When the point defect Znᵢ in leiteite zinc metaarsenite (under the most favorable growth conditions for the defect) is calculated with r2SCAN+rVV10 with HSE06 band edges (remark: further charges may be stable), the defect formation energy with EF halfway between the VBM and CBM is 2.93 eV.

When N₂Ti₄Zn [Cmcm] is calculated with r2SCAN meta-GGA, the mean atomic volume is 12.3 Å^3/atom.

When lanthanum yttrium oxide (LaYO₃) [Ibca] is calculated with r2SCAN meta-GGA, the shortest Y–O distance is 2.25 angstrom and the shortest La–O distance is 2.37 angstrom.

We ran r2SCAN meta-GGA on the (101̄0) surface plane of chromium dinitride (CrN₂) [P6₃/mmc] (top layer Cr, then 4 N, from the bulk band edges) and found that its valence band maximum below the vacuum level is 4.26 eV.